monoclinic HfO₂, Lu_{Hf}, charge -1, atom: O with 2 Hf at 2.00 to 2.08 Å and 1 Lu at 2.14 Å, 2.1 Å from the defect by PBEsol ΔSCF on r2SCAN geometries (remark: such values missed their lab check) → O 1s core-level shift relative to the same site in the perfect crystal -0.52 eV, O 1s XPS chemical shift vs. the mean of all oxygen sites in the defect-free crystal -0.75 eV
α-cristobalite SiO2(101) with 4.9 single silanols per nm², reaction Sn-O-H* + LaCp3 → Sn-O-La(C5H5)2* + CpH (next cycle's ligand exchange; following O-H* + SnCl4 → O-SnCl3* + HCl and then O-SnCl3* + H2O → O-SnCl2(OH)* + HCl and then O-SnCl2(OH)* + H2O → O-SnCl(OH)2* + HCl and then O-SnCl(OH)2* + H2O → O-Sn(OH)3* + HCl; the grafted Sn is bonded to one O and one OH of the surface), 1.63 nm² cell by transition-state theory on rev-vdW-DF2//r2SCAN+rVV10 (remark: r2SCAN+rVV10 missed its lab check on barriers; the products lie above the transition state; the starting surface has a lower form) → decadic logarithm of the unimolecular rate constant (s⁻¹) for reaction of the adsorbed complex at 100 °C 4.8, decadic logarithm of the unimolecular rate constant (s⁻¹) for reaction of the adsorbed complex at 200 °C 6.4, decadic logarithm of the unimolecular rate constant (s⁻¹) for reaction of the adsorbed complex at 300 °C 7.5, decadic logarithm of the unimolecular rate constant (s⁻¹) for reaction of the adsorbed complex at 400 °C 8.2